Crystal & System & Functional & Remark & Result \\
\hline
amorphous In-Zn oxide (In:Zn = 1:5) & O atom (bonded to 1 In and 3 Zn; 2.91 Å from the defect) at an O vacancy with one H 2.7 Å away (charge -1; as H on metal; the missing O was bonded to 4 Zn; the metals nearest to the vacant site are Zn at 1.6 Å, Zn at 1.7 Å, Zn at 1.7 Å, Zn at 2.8 Å and Zn at 3.1 Å) & r2SCAN meta-GGA & not checked against measurements; a learned potential made the glass; metals trap two of the electrons, and in HSE06 such forms are almost never as stable as charge +1; without the cell's charged background, about 0.2 eV higher per unit of positive charge; with the core hole its sign may differ & O 1s XPS binding energy shift (initial-state approximation) referenced to the mean of all O sites in the defect-free film 0.03 eV; initial-state O 1s core-level binding energy shift relative to the same atom in the defect-free structure 0.13 eV \\
a-In-Ga-O (cation ratio In:Ga = 3:1) & Ga atom (bonded to 6 O at 1.92 to 2.05 Å), quenched sample no. 6, free of defects & r²SCAN with semicore states & such values missed their lab check; a learned potential made the glass & C_Q(⁷¹Ga) 12.8 MHz \\
a-In-Ga-O (cation ratio In:Ga = 1:2) & O atom (of a hydroxyl; neighbours Ga at 1.86 Å (which has 5 O), In at 2.28 Å (5 O); H at 0.973 Å; 0.97 Å from the defect) at interstitial H (charge +1; as a hydroxyl; nearest metals Ga at 2.5 Å, In at 2.9 Å, In at 2.9 Å, Ga at 3.0 Å and Ga at 3.2 Å), 1 eV smearing, energy calibration from the experimental ZnO peak position & r²SCAN with half a core hole & not checked against measurements; a learned potential made the glass; the structure isn't a minimum in HSE06 & O K-edge XANES peak height (absolute cross section, peak 1 of 2) 1.03 Mb; O K-edge XAS peak cross-section (peak 2 of 2) 1.22 Mb \\
lithium interstitial in amorphous GeSe & charge state q = +1, electron chemical potential at midgap, average over the cells' most stable sites & PBEsol on r²SCAN geometries & not checked against measurements; a learned potential made the glass & heat of solution relative to bulk Li -1.72 eV; dissolution energy with respect to a free Li atom -3.40 eV \\